Calculated properties

gaseous [MnBr2]2; ωB97M(2)//PBE0-D3(BJ) (remark: a ground state's spin is unsure); energy of the undecet relative to the singlet 7.0 kJ/mol
gaseous [FeCl3]2; r2SCAN-D4//PBE0-D3(BJ) (remark: a ground state's spin is unsure); energy of the undecet relative to the singlet 9.7 kJ/mol